| formula | symmetry | case | theory | remark | result |
|---|---|---|---|---|---|
| amorphous oxide of In and Ga in the atomic ratio 1:1 | - | O atom (bonded to 1 In and 2 Ga; 3.39 Å from the defect) at an O vacancy holding one H (charge -1; as H on metal; the missing O was bonded to 3 In; nearest metals In at 1.7 Å, In at 1.9 Å, In at 2.4 Å, Ga at 3.4 Å and In at 3.4 Å) | DFT (r2SCAN) | such values missed their lab check; a learned potential made the glass; metals trap two of the electrons, and in HSE06 such forms are almost never as stable as charge +1 | C_Q (e²qQ/h) of ¹⁷O 5.36 MHz; quadrupolar asymmetry parameter η_Q 0.35 |
| AlF on Rh(211) | - | - | RPBE//rev-vdW-DF2 | the same calculation in rev-vdW-DF2 missed its lab check on binding energies | harmonic-oscillator adsorption free energy at 10 Pa, 200 °C -2.22 eV; harmonic-oscillator adsorption free energy at 10 Pa, 300 °C -1.99 eV; harmonic-oscillator adsorption free energy at 10 Pa, 400 °C -1.76 eV |
| AlN | - | Sn(Al) defect, spin-polarized, total moment 1 μB at charge state 0 and 0 μB at charge state -1 | HISS | one charge is never the lowest (negative U); such values missed their lab check | structural relaxation energy of the q = 0 state from the atomic positions of the q = -1 state 1.40 eV; structural relaxation energy of the q = -1 state from the atomic positions of the q = 0 state 1.58 eV |
| W substituting for one Si atom at a depth of 0.3 Å in Ni/Si-terminated NiSi(111) | - | cell edges b₀ < a₀ < c₀, W sits off the site in the optimized structure | rev-vdW-DF2 | this method missed its lab check on pure metals | substitution energy of W for Si relative to bulk W and bulk Si 2.67 eV; energy of segregation from the corresponding site 4.9 Å deep to this site (negative if favorable) -0.32 eV |
| an extra Li atom in amorphous SiOCN with 11% H | - | charge 0, mean over cells' lowest sites | DD-PBE0 on r2SCAN geometries | not checked against measurements; the glass is a bond-switching model; charge or spin leaves the guest in some cells | solution energy relative to an isolated Li atom -1.34 eV |
| amorphous multicomponent oxide with In, Ga and Zn cations in a mole ratio of 4:2:3 | - | In atom (bonded to 6 O at 2.05 to 2.26 Å), non-defective cell, melt-quench realization 2 | LAK on r2SCAN geometries | such values missed their lab check, which had only other elements; a learned potential made the glass | quadrupole coupling constant C_Q of ¹¹⁵In -122 MHz |
| the gas-phase reaction RuO4 + SiH(OSiH3)3 → RuH(O)3(OSi(OSiH3)3) | - | second reactant: a molecular model of a hydride; surface modeled: silica | PW6B95-D3(BJ)//ωB97X-D3(BJ) | not checked against measurements; a species has a lower, rearranged form | heat of reaction ΔH at 298 K -50.4 kJ mol⁻¹ |
| amorphous multicomponent oxide with In, Ga and Zn cations in a mole ratio of 2:1:1 | - | interstitial H (charge +1) | DFT (r2SCAN) | not checked against measurements; a learned potential made the glass; without the cell's charged background, about 0.2 eV higher per unit of positive charge; with the core hole its sign may differ; some sites aren't minima in HSE06; some sites include a lasting rearrangement of the glass | mean of 27 per-site averages of the initial-state O 1s XPS binding energy shift for non-hydroxyl oxygen within 4 Å of the defect, with respect to the same atoms in its absence 0.09 eV; initial-state chemical shift of the O 1s binding energy (average for O up to 4 Å from the defect, OH groups excluded, relative to their own defect-free values, lower end of the range over 27 sites) -0.15 eV; initial-state O 1s ⟨E_B(with defect) − E_B(without defect)⟩ over the same non-OH O atoms within 4 Å of the defect (maximum of 27 sites) 0.19 eV |
| amorphous Si3N4 with 4.3 NH2 and 4.3 NH per nm² | - | reaction [C4H10O3Si]H* + Ru(EtCp)2 → [C4H10O3Si]Ru(EtCp)* + EtCpH (Ru(EtCp)2 = bis(ethylcyclopentadienyl)ruthenium) at a full inhibitor layer of butyltrihydroxysilane (bound by Si(nBu)(OH)3 + NH2* → SiC4H11O3* + NH3; 3.4 per nm²), less one molecule per cell,, 1.16 nm² cell | r2SCAN+rVV10 | one patch of a glass that a learned potential made; the reference layer relaxed to a lower form; the slab has a lower form | QTAIM charge of the reacting O atom at the transition state -1.44 e; QTAIM charge of the reacting H atom at the transition state 0.41 e; QTAIM charge of the reacting Ru atom at the transition state 0.79 e; QTAIM charge of the reacting C atom at the transition state -0.19 e |
| slab model of the antipolar orthorhombic Pbca HfO2 (100) surface (free-standing, 6 cation layers) | - | indexing cell: 10.0 × 5.2 × 5.0 Å, surface substitution: O → 2 F, count on each face: 1 per 26 Å² cell | HSE06 on r2SCAN+rVV10 geometries | not checked against measurements | surface energy σ (mean of both faces, relative to the crystal and free HF and H2O at 0 K) 0.42 J/m²; relative energy (references: monoclinic P21/c bulk, free HF and free H2O, 0 K) 173.8 meV per cation; E_rel of the parent crystal (reference: bulk monoclinic P21/c) 57.8 meV per cation; energy of the exchange reaction between the bare film and HF, evolving H2O, per O replaced by 2 F (negative if exothermic) -2.506 eV; magnitude of the vacuum-level step across the film 0.00 eV; ionisation potential shift relative to the clean slab (measured from the bulk valence band maximum, averaged over the two faces) 1.33 eV |
| Al7InN8 | Cm, No. 8 | Ta(i) defect, ordered alloy | hybrid DFT (HSE06) | this charge state isn't settled | distance between Ta and its nearest neighbor N in the +5 charge state 1.97 angstrom; distance between Ta and its nearest neighbor N in the +4 charge state 1.89 angstrom; distance between Ta and its nearest neighbor N in the +3 charge state 2.05 angstrom; distance between Ta and its nearest neighbor N in the +2 charge state 2.07 angstrom; distance between Ta and its nearest neighbor N in the +1 charge state 2.03 angstrom; distance between Ta and its nearest neighbor N in the 0 charge state 2.07 angstrom |
| SiOC(CH3)(CHC(CH3)(O)) adsorbed on Co/Si-terminated CoSi(100) | - | - | rev-vdW-DF2 | some starts fell apart, so it may be short-lived | d_min(C–Co), adsorbate C to surface Co 2.10 angstrom; d_min(O–Si), adsorbate O to surface Si 1.72 angstrom; d_min(Si–Co), adsorbate Si to surface Co 2.30 angstrom; minimum Si-Si bond length between adsorbate and surface 2.52 angstrom; maximum C-C bond length within the adsorbate 1.51 angstrom; longest C-O bond length in the adsorbate 1.40 angstrom |